[rev-vdW-DF2] the reaction H2* → 2 H* on Si-terminated Mo3Si(110) (remark: this method missed its lab check): activation barrier from the adsorbed reactant = 0.24 eV, energy of the transition state relative to the gas-phase reactant = -0.14 eV
[r2SCAN+rVV10//rev-vdW-DF2] SiHN(C(CH3)(NCH3))(CH3)* → Me-amd* + SiH* on the Si-terminated NiSi2(111) surface, Me-amd: N,N'-dimethylacetamidinate (remark: the same calculation in rev-vdW-DF2 missed its lab check; the barrier may be too low, as DFT didn't follow the whole path): activation barrier from the adsorbed reactant = 0.86 eV
[optB88-vdW//rev-vdW-DF2] Al(Me-amd)(CH3)2* → Al(Me-amd)(CH3)* + CH3* on the Al/Ni-terminated NiAl(110) surface, Me-amd: N,N'-dimethylacetamidinate (remark: the same calculation in rev-vdW-DF2 missed its lab check): activation barrier from the adsorbed reactant = 0.25 eV, energy of the transition state relative to the gas-phase reactant = -1.22 eV
[RPBE//rev-vdW-DF2] PF2O(a) → PF2(a) + O(a) on the Ir(111) facet: activation barrier from the adsorbed reactant = 1.95 eV